Calculated properties

## Pd6AuIn5 (space group Immm)
r²SCAN results
mean Bader charge (Pd): -0.51 e
mean Bader charge (Au): -0.39 e
mean Bader charge (In): 0.69 e